| formula | symmetry | case | functional | remark | E_form [eV atom⁻¹] |
|---|---|---|---|---|---|
| Nb5SbO6 | I4/mmm | - | PBEsol | - | -1.81 |
| SnSi5C6 | P3m1 | - | PBE | - | 0.00 |
| ordered Sr0.5Ca0.5PbO3 | I-42m | - | SevenNet-l3i5 (machine-learned potential) | - | -1.67 |
| SnPt2S2Te2Se2 | - | sheet | r2SCAN | - | -0.41 |
| CaAlAs | P3m1 | - | LDA | doubtful: it includes the strain energy of another functional's geometry | -0.70 |
| ordered InSbTe0.5Se2.5 | - | sheet | PBEsol | - | -0.31 |
| LaPrZn6Si4 | P6/mmm | - | PET-OMat-S (machine-learned potential) | - | -0.17 |
| ordered Sn0.25Ge0.25Si0.5O2 | Imm2 | - | PBEsol | - | -2.20 |